Simulation summary

Q: What does transition-state theory on optB88-vdW//r²SCAN+rVV10 give for the reaction [C8H17S]* + Ru(tmm)(CO)3 → [C8H17S]Ru(tmm)(CO)2* + CO (Ru(tmm)(CO)3 = tricarbonyl(trimethylenemethane)ruthenium) at a full inhibitor layer of 1-octanethiol (bound by OctSH → C8H17S* + ½ H2; 6.1 per nm²), less one molecule per cell, on bare Cu(111) (1.48 nm² cell, gas at 10 Pa) (remark: not checked against measurements; a structure isn't fully relaxed; from a constrained structure, not a true saddle; other bonds change too; with estimated vibrations)?
A: The Arrhenius activation energy of the reaction from the adsorbed state at 250 °C is 3.32 eV, the log10 of the rate constant from the adsorbed state in s⁻¹ at 250 °C is -19.0 and the log10 of the reaction probability at 250 °C is -30.0.